DFT results

We ran HSE06 with r2SCAN's spin-orbit shift on a vertical WSeS/MoTeSe heterostructure of monolayers and found that its calculated energy gap of the bottom layer is 1.59 eV and its calculated energy gap of the top layer is 1.90 eV. We ran HSE06 with r2SCAN's spin-orbit shift on a vertical LaOI/ZrSe₃ heterostructure of monolayers and found that its calculated energy gap of the bottom layer is 1.22 eV and its calculated energy gap of the top layer is 4.50 eV. We ran HSE06 with r2SCAN's spin-orbit shift on a vertical GeI₂/PtS₂ heterostructure of monolayers and found that its calculated energy gap of the bottom layer is 2.62 eV and its calculated energy gap of the top layer is 2.66 eV. When a vertical MoSSe/MoTeSe heterostructure of monolayers is calculated with HSE06 with r2SCAN's spin-orbit shift, the calculated energy gap of the bottom layer is 1.59 eV and the calculated energy gap of the top layer is 1.94 eV. When a vertical CdCl₂/In2Se3-oct heterostructure of monolayers is calculated with HSE06 with r2SCAN's spin-orbit shift, the calculated energy gap of the bottom layer is 1.50 eV and the calculated energy gap of the top layer is 5.39 eV. When a vertical SnS/ZrNBr heterostructure of monolayers is calculated with HSE06 with r2SCAN's spin-orbit shift, the calculated energy gap of the bottom layer is 2.58 eV and the calculated energy gap of the top layer is 2.13 eV. We ran HSE06 with r2SCAN's spin-orbit shift on a vertical PtSeS/MoS₂ heterostructure of monolayers and found that its calculated energy gap of the bottom layer is 2.07 eV and its calculated energy gap of the top layer is 2.11 eV. When a vertical LaOCl/ZrSe₃ heterostructure of monolayers is calculated with HSE06 with r2SCAN's spin-orbit shift, the calculated energy gap of the bottom layer is 1.22 eV and the calculated energy gap of the top layer is 5.90 eV. When PtSSe on HfSe2 is calculated with HSE06 with r2SCAN's spin-orbit shift, the calculated energy gap of the bottom layer is 1.13 eV and the calculated energy gap of the top layer is 2.11 eV. When a vertical ZrNBr/In2Se3-oct heterostructure of monolayers is calculated with HSE06 with r2SCAN's spin-orbit shift, the calculated energy gap of the bottom layer is 1.50 eV and the calculated energy gap of the top layer is 2.58 eV. We ran HSE06 with r2SCAN's spin-orbit shift on a vertical WSSe/CdPSe₃ heterostructure of monolayers and found that its calculated energy gap of the bottom layer is 2.37 eV and its calculated energy gap of the top layer is 1.90 eV. We ran HSE06 with r2SCAN's spin-orbit shift on a vertical GeSe/SnS heterostructure of monolayers and found that its calculated energy gap of the bottom layer is 2.13 eV and its calculated energy gap of the top layer is 1.82 eV. We ran HSE06 with r2SCAN's spin-orbit shift on ZrNI on MoSe2 and found that its calculated energy gap of the bottom layer is 1.79 eV and its calculated energy gap of the top layer is 1.17 eV. When a vertical MoSTe/PtTe₂ heterostructure of monolayers is calculated with HSE06 with r2SCAN's spin-orbit shift, the calculated energy gap of the bottom layer is 0.646 eV and the calculated energy gap of the top layer is 1.49 eV. We ran HSE06 with r2SCAN's spin-orbit shift on a vertical GeH/SiH heterostructure of monolayers and found that its calculated energy gap of the bottom layer is 2.91 eV and its calculated energy gap of the top layer is 1.95 eV. When a vertical phosphorene/MoTeSe heterostructure of monolayers is calculated with HSE06 with r2SCAN's spin-orbit shift, the calculated energy gap of the bottom layer is 1.59 eV and the calculated energy gap of the top layer is 1.55 eV. When InOBr on GaSe is calculated with HSE06 with r2SCAN's spin-orbit shift, the calculated energy gap of the bottom layer is 2.98 eV and the calculated energy gap of the top layer is 3.65 eV. When a vertical WSTe/W₀.₂₅Mo₀.₇₅Te₂ heterostructure of monolayers is calculated with HSE06 with r2SCAN's spin-orbit shift, the calculated energy gap of the bottom layer is 1.33 eV and the calculated energy gap of the top layer is 1.65 eV. When SnS on PbI2 is calculated with HSE06 with r2SCAN's spin-orbit shift, the calculated energy gap of the bottom layer is 2.54 eV and the calculated energy gap of the top layer is 2.13 eV. We ran HSE06 with r2SCAN's spin-orbit shift on a vertical Bi₂Te₃/GaS heterostructure of monolayers and found that its calculated energy gap of the bottom layer is 3.30 eV. When a vertical CaFI/MoSSe heterostructure of monolayers is calculated with HSE06 with r2SCAN's spin-orbit shift, the calculated energy gap of the bottom layer is 1.94 eV and the calculated energy gap of the top layer is 5.25 eV. We ran HSE06 with r2SCAN's spin-orbit shift on a vertical GeI₂/GeS heterostructure of monolayers and found that its calculated energy gap of the bottom layer is 2.38 eV and its calculated energy gap of the top layer is 2.66 eV. We ran HSE06 with r2SCAN's spin-orbit shift on PtSeTe on BiITe and found that its calculated energy gap of the bottom layer is 1.17 eV and its calculated energy gap of the top layer is 1.13 eV. When a vertical arsenene/MgAl₂Se₄ heterostructure of monolayers is calculated with HSE06 with r2SCAN's spin-orbit shift, the calculated energy gap of the bottom layer is 2.10 eV and the calculated energy gap of the top layer is 2.12 eV. We ran HSE06 with r2SCAN's spin-orbit shift on a vertical W₀.₇₅Mo₀.₂₅Se₂/PtTeSe heterostructure of monolayers and found that its calculated energy gap of the bottom layer is 1.13 eV and its calculated energy gap of the top layer is 1.74 eV. When a vertical InOCl/W₀.₅Mo₀.₅Te₂ heterostructure of monolayers is calculated with HSE06 with r2SCAN's spin-orbit shift, the calculated energy gap of the bottom layer is 1.29 eV and the calculated energy gap of the top layer is 4.25 eV. We ran HSE06 with r2SCAN's spin-orbit shift on a vertical MgCl₂/SnSe₂ heterostructure of monolayers and found that its calculated energy gap of the bottom layer is 1.45 eV and its calculated energy gap of the top layer is 7.44 eV. We ran HSE06 with r2SCAN's spin-orbit shift on a vertical AlOCl/SnSb₂Te₄ heterostructure of monolayers and found that its calculated energy gap of the bottom layer is 0.585 eV and its calculated energy gap of the top layer is 7.51 eV. We ran HSE06 with r2SCAN's spin-orbit shift on WSSe on PtSe2 and found that its calculated energy gap of the bottom layer is 1.74 eV and its calculated energy gap of the top layer is 1.90 eV. We ran HSE06 with r2SCAN's spin-orbit shift on a vertical GaS/WSe₂ heterostructure of monolayers and found that its calculated energy gap of the bottom layer is 1.72 eV and its calculated energy gap of the top layer is 3.30 eV. We ran HSE06 with r2SCAN's spin-orbit shift on a vertical MoTeS/HfNI heterostructure of monolayers and found that its calculated energy gap of the bottom layer is 1.37 eV and its calculated energy gap of the top layer is 1.49 eV. We ran HSE06 with r2SCAN's spin-orbit shift on a vertical WSi₂N₄/PtSSe heterostructure of monolayers and found that its calculated energy gap of the bottom layer is 2.11 eV and its calculated energy gap of the top layer is 2.73 eV.